TASK on r²SCAN geometries gives Nb_Ti-doped cubic SrTiO3 (Pm-3m) at 12.5% Ti-site occupancy (2.1×10^21 cm^-3) (periodically repeated neutral dopants, lattice constants fixed at the undoped r2SCAN values, no SOC) (remark: not checked against measurements; forms that distort the whole host were lower) a mean energy of the Nb d level in the conduction band relative to the VBM of 5.42 eV, a conduction-band Nb d-level bottom (VBM set to zero) of 5.17 eV, a Nb d-level top in the CB (relative to VBM) of 5.73 eV, a proportion of states occupied in the conduction-band Nb d level of 0.0 % and a Nb character of the Nb d level in the conduction band of 31 %.